DFT results

PBE predicts that a free-standing 2D crystal of zirconium tin sulfide (ZrSnS4) has a lowest zone-centre optic mode frequency (negative when imaginary) of 29.72 cm-1.